DFT results

Crystal & Space group & Case & Functional & Remark & Relative energy ΔE with respect to the most favorable terrace site [eV] \\
\hline
hexagonal Ru & No. 194 & Cl atom adsorption on the (0001) surface, Cl adsorbed in an fcc hollow at the close-packed B-type step ({111}-like microfacet) and coordinated to 2 edge and 1 terrace Ru, one adsorbate per 8.1 Å of step, unreconstructed stepped (01-19) surface, alternating A- and B-type steps, average terrace width 10.5 Å & RPBE on rescaled PBEsol geometries & not checked against measurements; a single point with large forces left, so relaxing it would change the energy & -0.24 \\
cubic Pt & No. 225 & H atom adsorption on the (111) surface, hydrogen adsorbed in the middle of a 13.6 Å wide terrace of unreconstructed vicinal (557), coordinated to 1 Pt of that terrace, at a coverage of one per 8.3 Å of close-packed type-A step with a square microfacet & RPBE on rescaled PBEsol geometries & not checked against measurements; a single point with large forces left, so relaxing it would change the energy & 0.00 \\
Cu & Fm-3m & adsorbed atomic F on the (111) surface, unreconstructed, with the B step (close-packed, with a triangular microfacet), on the vicinal (332) surface with terraces 11.7 Å wide, one F per 7.6 Å of step, with F in the terrace's middle, in an hcp hollow, bonded to 3 Cu of the terrace & r2SCAN+rVV10 on rescaled PBEsol geometries & not checked against measurements & 0.05 \\
cubic Ag & No. 225 & Cl atom adsorption on the (111) surface, non-reconstructed (332) vicinal, 13.2 Å terraces separated by close-packed type-B steps with triangular microfacets, Cl at the step in 2-fold coordination with edge Ag, Cl–Cl spacing 8.6 Å along the step & r2SCAN+rVV10 on rescaled PBEsol geometries & not checked against measurements & -0.11 \\